{"formula": "Li2Au4Y", "sg": "I4/mmm", "xc": "PET-OMAD-S (machine-learned potential)", "bulk modulus [GPa]": 91}
{"formula": "AlHf7N2", "sg": "Fm-3m", "xc": "HSE06", "electronic density of states near the Fermi level (within about 0.2 eV) [states/eV per atom]": 0.752, "modulus of rigidity (Hill average) [GPa]": 62.88, "modulus of elasticity (Hill average) [GPa]": 166.5, "elastic tensor component C11 [GPa]": 236.0, "elastic tensor component C12 [GPa]": 118.9, "elastic tensor component C44 [GPa]": 65.95}
{"formula": "NbAg3S3Se", "sg": "R3m", "xc": "HSE06", "computed minimum direct energy gap [eV]": 2.907}
{"formula": "WPdS2Se2", "sg": "C2/m", "xc": "r²SCAN+rVV10", "heat of formation [eV atom⁻¹]": -0.37}
{"formula": "Co3Pd2Pt3", "sg": "P3m1", "xc": "r²SCAN+rVV10", "total magnetic moment per atom [μ_B/atom]": 0.98}
{"formula": "C3H5N9", "sg": "P-1", "case": "under an applied pressure of 3 GPa", "xc": "r²SCAN+D3(BJ)-ATM", "computed minimum direct energy gap [eV]": 3.389}
{"formula": "Mg5TaO6", "sg": "C2/m", "xc": "r2SCAN", "remark": "doubtful: a missing or small moment may come from starting with too little spin, or none", "V/N [Å³/atom]": 9.9}
{"formula": "La2PbSe3", "sg": "P-3m1", "xc": "SCAN", "remark": "doubtful: it includes the strain energy of another functional's geometry", "heat of formation [eV atom⁻¹]": -1.62}
{"formula": "Ti4C3O", "sg": "Cmmm", "xc": "SevenNet-0 (machine-learned potential)", "V/N [Å³/atom]": 10.1}
{"formula": "RhThP", "sg": "F-43m", "xc": "PBEsol", "remark": "doubtful", "directional harmonic mean hole mass ⟨1/mh*⟩⁻¹ [m_e]": 0.681}
{"formula": "SnPb3SeTe2S", "sg": "C2", "xc": "HSE06", "remark": "doubtful: the cells may differ in a second way, such as a distortion that only some of them made, so their differences needn't come from the stated change", "energy measured from that of the Pmm2 ordering with an unlike-pair fraction of 46% [meV/atom]": -4.686}
{"formula": "ZrTi4C4", "sg": "I4/m", "xc": "PET-MAD-S 1.6 (machine-learned potential)", "modulus of rigidity (Hill average) [GPa]": 122.4, "modulus of elasticity (Hill average) [GPa]": 299.9, "elastic tensor component C11 [GPa]": 360.0, "elastic tensor component C12 [GPa]": 80.51, "elastic tensor component C13 [GPa]": 94.21, "elastic tensor component C33 [GPa]": 380.8}
{"formula": "AlAuSiSe4", "sg": "I-4", "xc": "LDA", "conduction-band effective mass [m_e]": 0.16}
{"formula": "PbBiBa2S6", "sg": "P4/mmm", "xc": "LDA", "V/N [Å³/atom]": 27.2}
{"formula": "CsErTe2", "sg": "R-3m", "xc": "PBEsol", "electronic density of states near the Fermi level (within about 0.2 eV) [states/eV per atom]": 2.183, "⟨vF⟩ [10⁵ m/s]": 0.465, "spin polarization near EF [%]": -85.96, "largest on-site spin moment [μ_B]": 2.591}
{"formula": "LaLi3Sb2", "sg": "P-3m1", "xc": "PBEsol", "heat of formation [eV atom⁻¹]": -0.89}
{"formula": "AgNi3Fe", "sg": "Cmcm", "xc": "vdW-DF", "electronic density of states near the Fermi level (within about 0.2 eV) [states/eV per atom]": 0.808, "spin polarization near EF [%]": -63.66, "largest on-site spin moment [μ_B]": 2.948}
{"formula": "V2Pt6B", "sg": "Fm-3m", "xc": "SevenNet-l3i5 (machine-learned potential)", "elastic tensor component C11 [GPa]": 332.1, "elastic tensor component C12 [GPa]": 192.9, "elastic tensor component C44 [GPa]": -71.25}
{"formula": "CePt4In", "sg": "F-43m", "case": "-1% biaxial strain in the (001) plane", "xc": "HSE06", "V/N [Å³/atom]": 18.0}
{"formula": "Pt4Co", "sg": "I4/mmm", "case": "-1.6% biaxial strain parallel to (001)", "xc": "PBEsol", "total magnetic moment per atom [μ_B/atom]": 0.55}
{"formula": "ordered In0.4Al0.6P0.8Sb0.2", "sg": "Cm", "xc": "rSCAN", "remark": "doubtful: it includes the strain energy of another functional's geometry", "heat of formation [eV atom⁻¹]": -0.51}
{"formula": "CaRuC", "sg": "P4/nmm", "xc": "PBEsol", "remark": "without LO-TO splitting", "highest-frequency Γ mode without LO–TO splitting [cm^-1]": 532}
{"formula": "Cu2CdSnTe4", "sg": "Pmm2", "xc": "PET-MAD-S 1.6 (machine-learned potential)", "bulk modulus [GPa]": 46}
{"formula": "TlCs2Cl5", "sg": "I4mm", "case": "ε = +1.5% along [110], all other strain components zero", "xc": "WC", "directional harmonic mean hole mass ⟨1/mh*⟩⁻¹ [m_e]": 2.581}